| Formula | System | Functional | Remark | Decadic logarithm of the uptake rate ratio r(Mo(110))/r(SiO2) at 150 °C | Decadic logarithm of the uptake rate ratio r(Mo(110))/r(SiO2) at 250 °C | Decadic logarithm of the uptake rate ratio r(Mo(110))/r(SiO2) at 350 °C |
|---|---|---|---|---|---|---|
| bare molybdenum(110) versus amorphous SiO2, OH coverage 4.1 nm⁻² | initial uptake of (cyclopentadienyl)trimethoxohafnium with no inhibitor, gas-phase precursor at a pressure of 10 Pa | transition-state theory on r2SCAN+rVV10 (no better than guessing on published processes) | this method missed its lab check on sticking probabilities; first steps on ideal surfaces, not a film's selectivity; one patch of a glass that a learned potential made; the slab has a lower form; this approach missed its lab check on selectivity; uptake on Mo(110) may be too high | 0.0 | 0.0 | 0.6 |